Simulation summary

[LDA] HfTe in P-6m2: calculated VBM–CBM gap = 0.0 eV
[PBE] WReO6 in P4/mmm, tetragonal (remark: doubtful): enthalpy of formation = -1.9 eV per atom